We ran SevenNet-0 (machine-learned potential) on Si6CGe5 [C2] and found that its ΔH_f is 0.10 eV per atom.

When the (100) surface of MgAg2SiS4 [I-42m] (11.0 Å film) is calculated with DFT-HSE06, the electron affinity χ is 4.35 eV.

When substitutional silicon on the oxygen site (Si(O)) (5-fold site) in Cd₂SnO₄ [Pbam, #55] (site fraction 1/16) is calculated with DFT-HSE06 (remark: doubtful: the moment doesn't fit the electron count, so bands are partly filled on this k-mesh), the computed largest energy gap near the Fermi level is 0.340 eV, the computed energy separation between the highest filled and lowest empty states is 0.000 eV, the net spin magnetisation per cell is 1.333 μB and the highest spin moment of any atom is 0.271 μB.

We ran r2SCAN-L on the (110) facet of MgPtCuIn [F-43m, #216] (11.2 Å thin film) (remark: doubtful: it includes the strain energy of another functional's geometry) and found that its γ_surf is 0.90 J/m².

We ran vdW-DF3-opt2 on Cs₃RbTe₂ [P-4m2, #115] and found that its computed largest energy gap near the Fermi level is 1.498 eV and its computed energy separation between the highest filled and lowest empty states is 1.498 eV.

We ran DFT-r2SCAN on CuO [I4/m, #87] and found that its ΔH_f is -0.63 eV per atom. Measurements on CuO (tenorite, C2/c) find a formation enthalpy of -157.3 kJ/mol (298 K).

We ran DFT-HSE06 on neutral selenium on the tin site (Se(Sn)) in LaSnSe [I4/mmm, #139] (calculated in a cell of 30 atoms) and found that its N(E) within ~0.4 eV of E_F is 0.341 states/eV per atom.

When the (110) facet of Ba₄GaO [Pmn2₁, #31] (12.4 Å thin film) is calculated with DFT-r2SCAN, the work function is 2.38 eV.